ordered In0.8Ga0.2As0.2Sb0.8 (Imm2), under biaxial strain of +2.4% in the (001) plane, other dimensions fixed
functional: PET-OMat-S (machine-learned potential)
lowest zone-center optical phonon frequency (negative if imaginary): 34.43 1/cm

ordered Mg1.5Zn0.5Au (P4/mmm)
functional: PET-OMAD-S (machine-learned potential)
lowest zone-center optical phonon frequency (negative if imaginary): 60.64 1/cm